{"formula": "reaction InCl₃(CO)(g) → InCl₂(CO)(g) + Cl(g)", "xc": "r2SCAN-D4//ωB97X-D3(BJ)", "remark": "not checked against measurements", "bond dissociation energy at 0 K [eV]": 3.77}
{"formula": "reaction W(O)H₂(g) → W(O)H(g) + H(g)", "xc": "B2GP-PLYP-D3(BJ)//ωB97X-D3(BJ)", "remark": "not checked against measurements", "bond dissociation energy at 0 K [eV]": 3.29}
{"formula": "gas-phase dissociation IrMeCl3 → IrMeCl2 + Cl", "xc": "CCSD(T)//ωB97X-D3(BJ)", "remark": "not checked against measurements", "bond dissociation energy at 0 K [eV]": 2.30}
{"formula": "reaction AlOF₂(g) → AlF₂(g) + O(g)", "xc": "PBE0-D3(BJ)//ωB97X-D3(BJ)", "remark": "not checked against measurements", "bond dissociation energy at 0 K [eV]": 4.41}
{"formula": "the gas-phase dissociation GeHI2 → GeHI + I", "xc": "r2SCAN-D4//ωB97X-D3(BJ)", "remark": "not checked against measurements", "bond dissociation energy at 0 K [eV]": 1.65}
{"formula": "the gas-phase dissociation SnH3(SMe) → SnH2(SMe) + H", "xc": "CCSD(T)//ωB97X-D3(BJ)", "remark": "not checked against measurements", "bond dissociation energy at 0 K [eV]": 3.11}
{"formula": "bond scission in a free Ga(SiH₃)₃ molecule to form Ga(SiH₃)₂ and SiH₃", "xc": "ωB97M-V//ωB97X-D3(BJ)", "remark": "not checked against measurements", "bond dissociation energy at 0 K [eV]": 2.83}
{"formula": "gas-phase dissociation ZnMe(CH2Ph) → Zn(CH2Ph) + CH3", "xc": "r2SCAN-D4//ωB97X-D3(BJ)", "remark": "not checked against measurements", "bond dissociation energy at 0 K [eV]": 2.81}
{"formula": "gas-phase dissociation TiCpH3 → TiH3 + Cp", "xc": "B2GP-PLYP-D3(BJ)//ωB97X-D3(BJ)", "remark": "not checked against measurements", "bond dissociation energy at 0 K [eV]": 4.16}
{"formula": "reaction BClBr₂(g) → BClBr(g) + Br(g)", "xc": "ωB97M-V//ωB97X-D3(BJ)", "remark": "not checked against measurements", "bond dissociation energy at 0 K [eV]": 4.26}
{"formula": "reaction RuI₃(g) → RuI₂(g) + I(g)", "xc": "B2GP-PLYP-D3(BJ)//ωB97X-D3(BJ)", "remark": "not checked against measurements", "bond dissociation energy at 0 K [eV]": 1.84}
{"formula": "gas-phase dissociation SiF3(hfac) → SiF2(hfac) + F", "case": "hfac: hexafluoroacetylacetonato", "xc": "B2GP-PLYP-D3(BJ)//ωB97X-D3(BJ)", "remark": "not checked against measurements", "bond dissociation energy at 0 K [eV]": 4.50}
{"formula": "gas-phase dissociation ScCl3(NHMe2) → ScCl2(NHMe2) + Cl", "xc": "PBE0-D3(BJ)//ωB97X-D3(BJ)", "remark": "not checked against measurements", "bond dissociation energy at 0 K [eV]": 5.31}
{"formula": "gas-phase dissociation Ir(acac)2 → Ir(acac) + acac", "case": "acac: acetylacetonato", "xc": "B2GP-PLYP-D3(BJ)//ωB97X-D3(BJ)", "remark": "not checked against measurements", "bond dissociation energy at 0 K [eV]": 5.14}
{"formula": "gas-phase dissociation InCpCl2 → InCpCl + Cl", "xc": "PBE0-D3(BJ)//ωB97X-D3(BJ)", "remark": "not checked against measurements", "bond dissociation energy at 0 K [eV]": 3.59}
{"formula": "gas-phase dissociation SiPh(OMe) → SiPh + OCH3", "xc": "ωB97M-V//ωB97X-D3(BJ)", "remark": "not checked against measurements", "bond dissociation energy at 0 K [eV]": 4.71}
{"formula": "the gas-phase dissociation AlO(OH) → AlO + OH", "xc": "PBE0-D3(BJ)//ωB97X-D3(BJ)", "remark": "not checked against measurements", "bond dissociation energy at 0 K [eV]": 4.57}
{"formula": "reaction SbF₅(g) → SbF₄(g) + F(g)", "xc": "B2GP-PLYP-D3(BJ)//ωB97X-D3(BJ)", "remark": "not checked against measurements", "bond dissociation energy at 0 K [eV]": 4.22}
{"formula": "bond scission in a free C₅F₁₀O molecule to form CF₃CFC(O)CF₃ and CF₃", "case": "parent molecule: perfluoro(3-methyl-2-butanone)", "xc": "ωB97M-V//ωB97X-D3(BJ)", "remark": "not checked against measurements", "bond dissociation energy at 0 K [eV]": 3.41}
{"formula": "gas-phase dissociation GeCp(OH) → GeCp + OH", "xc": "CCSD(T)//ωB97X-D3(BJ)", "remark": "not checked against measurements", "bond dissociation energy at 0 K [eV]": 4.37}
{"formula": "bond scission in a free CF₃CHFCF₃ molecule to form CF₃CHF and CF₃", "case": "parent molecule: 1,1,1,2,3,3,3-heptafluoropropane", "xc": "B2GP-PLYP-D3(BJ)//ωB97X-D3(BJ)", "remark": "not checked against measurements", "bond dissociation energy at 0 K [eV]": 3.83}
{"formula": "reaction IrHF₂(g) → IrF₂(g) + H(g)", "xc": "PBE0-D3(BJ)//ωB97X-D3(BJ)", "remark": "not checked against measurements", "bond dissociation energy at 0 K [eV]": 2.72}
{"formula": "reaction IrO(OH)₂(g) → Ir(OH)₂(g) + O(g)", "xc": "PBE0-D3(BJ)//ωB97X-D3(BJ)", "remark": "not checked against measurements; includes a large, rough spin-orbit shift; a ground state's spin is unsure", "bond dissociation energy at 0 K [eV]": 4.81}
{"formula": "reaction WO₂(OH)(g) → WO(OH)(g) + O(g)", "xc": "B2GP-PLYP-D3(BJ)//ωB97X-D3(BJ)", "remark": "not checked against measurements", "bond dissociation energy at 0 K [eV]": 7.39}